DFT results

HSE06 ΔSCF on r2SCAN geometries predicts that sodium substituting for zinc next to the hydrogen interstitial in zinc-blende ZnS in F-43m (charge 0, atom: Na with 6 S at 2.53 to 3.13 Å and 3 Zn at 2.84 Å, part of the defect) (remark: such values missed their lab check, which had only other elements) has a core-level Na 1s binding-energy shift (relative to Na on Zn's site at charge -1) of 1.10 eV.

PBEsol ΔSCF on r2SCAN geometries predicts that gold on a lattice site next to the sodium interstitial in Si (charge -2, atom: Na with 9 Si at 2.52 to 2.76 Å and 1 Au at 2.55 Å, part of the defect) (remark: such values missed their lab check, which had only other elements; one k-point can split like atoms by about 0.3 eV) has a core-level Na 1s binding-energy shift (relative to interstitial Na at charge +1) of -1.53 eV.